DFT results

At the GGA-PBEsol level, Hg impurity at the Σ5 (210)[001] symmetric tilt grain boundary in face-centered cubic Al (one solute atom per 0.89 nm²) (remark: the same calculation in r2SCAN missed its lab check) shows a segregation energy from a substitutional site in bulk Al (negative if bound) (most stable site) of -0.41 eV.